DFT (PBEsol) run on Heusler LaAu2In (Fm-3m) finished: ρ = 11.97 g/cm³, nearest-neighbor distance averaged over all atoms = 3.078 angstrom, unit-cell parameter a = 7.109 angstrom, mean distance between the lanthanum site and the 8 closest atoms = 3.078 angstrom
PBE+U run on Ba₅V₃Cr₂O₁₅ (Cm, No. 8) finished: cell volume per atom = 13.5 Å³ per atom
HSE06@PBE run on MgZnO₂ (P4̄m2, No. 115) finished: calculated band gap = 3.60 eV [experiment: Mg0.5Zn0.5O (alloy): band gap = 4.5 eV (film)]
DFT (PBE) run on Li₂ZrMoO₆ (R3, No. 146), applied [112̄0]–[0001] shear of +1.5% finished: nearest-neighbor distance averaged over all atoms = 1.942 angstrom, shortest bond length from Li to its first coordination sphere = 2.004 angstrom, maximum first-shell Li–neighbour separation r_max = 2.190 angstrom
DFT (PBEsol) run on GaVCGe (P3m1, No. 156) finished: magnetic moment per atom = 0.21 Bohr magnetons per atom
r2SCAN meta-GGA run on PbSrHf₂O₆ (Fm3̄m, No. 225) (remark: doubtful: it includes the strain energy of another functional's geometry) finished: relative total energy (P4/mmm phase taken as zero) = -1.08 meV atom⁻¹
DFT (PBEsol) run on HfZr₂O₆ (P3̄m1, No. 164), at 2 GPa finished: calculated minimum direct energy gap = 3.666 eV
BLYP run on Zr₂TiN₃ (C2/m, No. 12), ordered, space group C2/m, 44% unlike pairs (remark: doubtful: it includes the strain energy of another functional's geometry) finished: formation enthalpy = -1.64 eV/atom